Calculated properties

* amorphous InGaZnO4, O atom (bonded to 1 In and 2 Ga; 3.85 Å from the defect) at an O vacancy (charge 0; the missing O was bonded to 1 In, 1 Ga and 2 Zn; nearest metals In at 1.7 Å, Ga at 1.7 Å, Zn at 2.4 Å, Zn at 2.8 Å and In at 3.6 Å): r2SCAN (remark: such values missed their lab check; a learned potential made the glass) NQCC C_Q for ¹⁷O 4.87 MHz, asymmetry parameter of the nuclear quadrupole interaction 0.54
* GaAs (space group F-43m), C on As's site at the coherent twin boundary on (111), a rotation twin, charge -1, relative to its site in the bulk on the polar fault's lower-energy side: PBEsol on rescaled r2SCAN geometries (VASP) (remark: not checked against measurements; uncertain by about 0.005 eV from the potential step across the fault) site energy at 1.2 Å from the fault center toward the cation face (hexagonal stacking) 0.039 eV, site energy at 2.1 Å from the fault center toward the anion face (cubic stacking) 0.017 eV, segregation energy in a cubic-stacked layer 4.5 Å from the fault centre towards the cation face 0.002 eV
* substitutional Sn on the Ni site 0.7 Å below the Ni-terminated δ-Ni2Si(100) surface, axes b < a < c, Sn relaxes off the site: BEEF-vdW on rescaled rev-vdW-DF2 geometries (remark: the same calculation in rev-vdW-DF2 missed its lab check on pure metals; the clean slab may be magnetic) substitution energy (Sn taken from solid α-Sn, Ni returned to ferromagnetic solid Ni) -0.04 eV
* amorphous In-Ga-Zn oxide (In:Ga:Zn = 1:1:2), Zn atom (with a share of the trapped electrons; neighbours O at 1.95, 2.05 and 2.16 Å; nearest metal Ga at 2.39 Å; 3.61 Å from the defect) at an O vacancy holding one H (charge -1; as H on metal; the missing O was bonded to 1 Ga and 2 Zn; nearest metals Zn at 1.6 Å, Zn at 1.9 Å, Ga at 2.0 Å, Zn at 2.9 Å and Ga at 3.3 Å): LAK ΔSCF on r2SCAN geometries (remark: not checked against measurements; a learned potential made the glass; it may ionize in a larger cell; metals trap two of the electrons, and in HSE06 such forms are almost never as stable as charge +1; without the cell's charged background, about 0.2 eV higher per unit of positive charge) Zn 2p core-level shift (CLS) from the mean Zn binding energy in the pristine film -0.08 eV
* gas-phase reaction MoCl4 → MoCl3 + Cl: RPBE//PBE0-D3(BJ) reaction enthalpy at 298 K 327.9 kJ mol⁻¹
* gas-phase dissociation ZnMe(OiPr)⁻ → Zn(OiPr)⁻ + CH3: ωB97M-V//ωB97X-D3(BJ) (remark: not checked against measurements; the ion is at best metastable) ΔE_diss(0 K) 1.31 eV
* the gas-phase dissociative electron attachment e⁻ + ZrCpBr3 → ZrBr3⁻ + Cp: B2GP-PLYP-D3(BJ)//ωB97X-D3(BJ) (remark: not checked against measurements; a ground state's spin is unsure) thermochemical threshold at 0 K 3.08 eV
* aqueous cleavage of the Si-H bond of Si-H at a corner of a ten-atom cage cut from silicon and capped with H, as on a (111) face (a cluster model of silicon) by OH⁻, 3 further explicit waters, etchant at 1 mol/L, associative path: ωB97M-V/C-PCM//B3LYP-D4 (remark: this method missed its lab check) Gibbs energy of activation at 25 °C taken as the largest increase from the reactants or any preceding minimum 90.7 kJ mol⁻¹, log10 of the per-bond transition state theory rate in s⁻¹ at 25 °C in 1 M etchant -3.1
* N on O's site in amorphous In-Ga oxide (In:Ga = 1:2), at an O site originally bonded to Ga at 1.84 Å, Ga at 1.88 Å, In at 2.17 Å: HSE06 (relaxed in HSE06) (remark: a learned potential made the glass; not checked against measurements, and a related check on crystals missed; the RPA puts such levels lower in energy; one site in one model; includes a lasting rearrangement of the glass) (+/-) thermodynamic transition level below the conduction band edge 0.84 eV
* (110)-oriented ZnF2 surface, reaction Zn* + 2 F* + SiBr4(g) → Zn vacancy + ZnFBr(g) + SiFBr3(g) at a top Zn atom (originally bonded to 5 F), 1.65 nm² cell: HSE06-D3(BJ)//r2SCAN+rVV10 (remark: r2SCAN+rVV10 missed its lab check on which materials etch) ΔE_rxn per atom removed (overall reaction) 2.26 eV
* Ga-Zn-O in the amorphous phase (Ga:Zn at. ratio 1:1), Zn atom (bonded to 4 O at 1.92 to 2.32 Å), defect-free, quenched sample 2: r2SCAN (remark: such values missed their lab check; a learned potential made the glass) ⁶⁷Zn quadrupole coupling constant (C_Q) 37.6 MHz, asymmetry parameter of the nuclear quadrupole interaction 0.51
* amorphous mixed oxide of indium, gallium and zinc in the atomic proportions 2:1:1, O atom (bonded to 1 In and 2 Ga; 3.49 Å from the defect) at an O vacancy (charge 0; the missing O was bonded to 1 In, 1 Ga and 1 Zn; nearest metals Ga at 1.5 Å, In at 1.9 Å, Zn at 2.5 Å, Ga at 3.4 Å and Zn at 3.5 Å): r2SCAN (remark: such values missed their lab check; a learned potential made the glass) NQCC C_Q for ¹⁷O 5.07 MHz, asymmetry parameter of the nuclear quadrupole interaction 0.61
* Co/Si-terminated CoSi2(110) with adsorbed SiCH3: rev-vdW-DF2 adsorbate net charge from Bader charge analysis 0.21 e, change in work function due to adsorption of one adsorbate per 1.21 nm² -0.41 eV, largest harmonic frequency of the adsorbed species 3026 1/cm
* β-Si3N4 (0001) facet functionalized with NH2 at 6.0/nm² and NH at 6.0/nm², surface N atom (bonded to 2 H and Si, and to Al of the adsorbate; donating an H bond to N; level with the adsorbate-free surface's top heavy atom; one of 2 alike) beside the adsorbed product of the step N-AlEt2* + NH3 → N-AlEt(NH2)* + C2H6 (earlier: AlEt3 monomer binds at N-H and loses Et as C2H6), coverage 0.67 per nm²: r2SCAN+rVV10 (remark: the product may have lower forms) d(N–H) 1.02 Å, d(N–Si) 1.78 Å, r(N_surf–Al_ads) 2.23 Å, H···N distance of the donated hydrogen bond 2.18 Å
* the aqueous cleavage of the Si-Si bond of Si(SiH3)F2-SiH3 (a cluster model of silicon) by HF2⁻ with NH4⁺, 3 further explicit waters, etchant at 1 mol/L, its parts already together, associative path: ωB97M-V/SMD//B3LYP-D4 (remark: this method missed its lab check) complexation free energy at 25 °C (reactant complex minus separated reactants) 18.3 kJ mol⁻¹, relative Gibbs energy of TS1 (Si-F formation, 25 °C, separated reactants taken as zero) 19.2 kJ mol⁻¹, ΔG of the first intermediate (adduct) vs. separated reactants at 25 °C 1.0 kJ mol⁻¹, relative free energy of the bond-cleaved second intermediate bearing a new group on its center (25 °C, sum of isolated reactants set to zero) 53.0 kJ mol⁻¹, Gibbs free energy change ΔG from the free reactants to the 3rd intermediate (bond broken, central atom bearing a new group) at 25 °C 36.6 kJ mol⁻¹, product-complex free energy at 25 °C, referenced to the free reactants -135.8 kJ mol⁻¹
* the reaction Ir(cod)Cp(g) + 5/11 (CH3)3CNH2(g) → Ir(s) + 1.795 cod(g) + 5/11 HCN(g), cod: 1,5-cyclooctadiene: ωB97M-V with measured sublimation enthalpies (remark: this method missed its lab check) reaction enthalpy at 298 K 0.82 eV